Task: estimate the DFT-PBEsol result for F_{O} (next to 2 Li and 1 Ta) in lithium tantalate (LiTaO3) (space group Cmcm) (1 out of 18).
Answer: lattice parameter along the a axis 6.546 Å, b 7.604 Å, lattice parameter c 5.626 Å, average nearest-neighbor distance at the 3-coordinate dopant site 2.061 Å and change in cell volume per atom 0.195 %

Q: What does DFT-r2SCAN give for Cl_{Cr} in C40 chromium disilicide (1 out of 9)?
A: The lattice parameter along the a axis is 4.421 Å, the lattice parameter c is 6.431 Å, the average nearest-neighbor distance at the 10-coordinate dopant site is 2.679 Å and the change in cell volume per atom is 4.925 %.